LAK gives CaCoNiAs2 (I-4m2) a magnetic moment of 0.36 μB/atom.
DFT (PBE) predicts that intermetallic VMn2Tl (Fm-3m, no. 225) (remark: doubtful) has a magnetic moment of 1.03 μB/atom.
LAK predicts that BVO (P-4m2, no. 115) (at the lattice parameters of BiNbO4) has a magnetic moment of 0.00 μB/atom.
PBE+U predicts that Sr2Ca2Ni3F14 (strontium calcium nickel fluoride) (P-62m, no. 189) has a magnetic moment of 0.10 μB/atom.
DFT (PBE) predicts that CuCrAsI (R3m, no. 160) (+3% (0001) biaxial strain) has a magnetic moment of 0.75 μB/atom.
DFT (PBEsol) predicts that GaVCGe (P3m1, no. 156) (at a pressure of 1.5 GPa) (remark: doubtful) has a magnetic moment of 0.18 μB/atom.
r2SCAN meta-GGA predicts that TiAu (Pm-3m) (on the lattice of TiPd) has a magnetic moment of 0.53 μB/atom.
r2SCAN meta-GGA predicts that BiMn7O12 (bismuth manganese oxide) (Cm, no. 8) has a magnetic moment of 1.40 μB/atom.